DFT results

| formula | space group | case | functional | remark | energy of substitution [eV] |
|---|---|---|---|---|---|
| 4H-carborundum | P6_3mc | cadmium incorporated on the silicon sublattice (site 2 of 2), substitution level 1/16 | MACE-MPA-0 (machine-learned potential) | - | 4.34 |
| Ruddlesden–Popper Sr3Ti2O7 | - | hydrogen incorporated on the oxygen sublattice (site 2 of 3), substitution level 1/14 | DFT (r2SCAN) | - | 4.87 |
| orthorhombic Ca2Pd2Si | Fdd2 | hafnium incorporated on the calcium sublattice, substitution level 1/12 | r²SCAN+rVV10 | doubtful: it includes the strain energy of another functional's geometry | 1.50 |
| monoclinic NbTeBr3 | P2/c | selenium incorporated on the tellurium sublattice, substitution level 1/8 | DFT (r2SCAN) | doubtful: it includes the strain energy of another functional's geometry | -0.41 |
| CrIr3 | Pm-3m | Ag substituting for Cr, 1 in 8 | MACE-MPA-0 (machine-learned potential) | - | 2.37 |
| monoclinic AlAsSe3 | C2/m | iodine incorporated on the selenium sublattice (next to 2 Al and 1 As), substitution level 1/18 | DFT (LDA) | doubtful: it includes the strain energy of another functional's geometry | 0.29 |
| cubic BaLa2O4 | Fd-3m | yttrium incorporated on the lanthanum sublattice, substitution level 1/8 | DFT (PBEsol) | - | -0.46 |
| orthorhombic Ga3N2P | Imm2 | tellurium incorporated on the phosphorus sublattice, substitution level 1/5 | BEEF-vdW | doubtful: it includes the strain energy of another functional's geometry | 2.34 |
| orthorhombic UH2O4 | Cmce | nitrogen incorporated on the oxygen sublattice (2-fold site), substitution level 1/24 | SevenNet-0 (machine-learned potential) | - | 4.86 |
| Ti2Mo3Si4 | P21/c | Ge substituting for Si (next to 4 Mo, 1 Si and 4 Ti), 1 in 16 | hybrid DFT (HSE06) | - | 0.59 |
| Ag2CuSbS4 | I-42m | I substituting for S, 1 in 16 | hybrid DFT (HSE06) | doubtful: it includes the strain energy of another functional's geometry | 0.66 |
| hexagonal HfNiGa | P-62m | zinc incorporated on the gallium sublattice, substitution level 1/9 | hybrid DFT (HSE06) | doubtful: it includes the strain energy of another functional's geometry | 0.72 |
| Cu3Au-type TiPt3 | - | rhodium incorporated on the platinum sublattice, substitution level 1/24 | PET-OMat-S (machine-learned potential) | - | -0.01 |
| trigonal Hf6C | P-31m | boron incorporated on the carbon sublattice, substitution level 1/4 | DFT (PBEsol) | - | 1.41 |
| tetragonal AgAu2InSb2 | P-4m2 | lithium incorporated on the silver sublattice, substitution level 1/4 | DFT (r2SCAN) | - | -1.57 |
| triclinic Mo4S4Se3Te | P1 | iodine incorporated on the sulfur sublattice (site 1 of 4), substitution level 1/8 | rVV10 | doubtful: it relaxed to a cell whose proportions differ from the given one's by over 8% | 1.60 |